Compound & Space group & Case & Method & Result \\
\hline
Ga2AlP3 & Imm2 & +6.75% shear strain between [001] and [100] & LDA & energy relative to the unstrained cell 18.84 meV/atom; shear stress 4.471 GPa \\
potassium niobium hydride (KNbH3) & Pm-3m & +2% (111) biaxial strain, out-of-plane dimension fixed & PBEsol & energy relative to the unstrained cell 3.695 meV/atom; mean in-plane stress, positive in tension 3.063 GPa \\
NaNCO & R3m & uniaxially strained by +2.4% along [0001], zero transverse strain & LDA & energy relative to the unstrained cell 2.767 meV/atom; uniaxial stress, positive in tension 2.834 GPa \\
intermetallic Co5Pd2 & C2/m & +3% (100) biaxial strain, out-of-plane dimension fixed & EAM (force field) & energy relative to the unstrained cell 26.48 meV/atom; mean in-plane stress, positive in tension 10.73 GPa \\